DFT results

When N_O + H near the interface of amorphous Al2O3 on amorphous InGaZn4O7 (6.4 Å into the amorphous InGaZn4O7 from interface 1) is calculated with r2SCAN meta-GGA (remark: one site in one model; includes a wider rearrangement of the stack; not checked against measurements), the binding energy relative to interstitial H 6.9 Å into amorphous InGaZn4O7, bound positive, Fermi level at the amorphous InGaZn4O7 valence band edge is -0.53 eV, the hydrogen binding energy with respect to interstitial H 6.9 Å into amorphous InGaZn4O7 (positive = bound), Fermi level in the middle of the amorphous InGaZn4O7 band gap is 0.28 eV and the H binding energy relative to interstitial H 6.9 Å into a-InGaZn4O7, positive if bound, E_F at the CBM of a-InGaZn4O7 is 0.28 eV.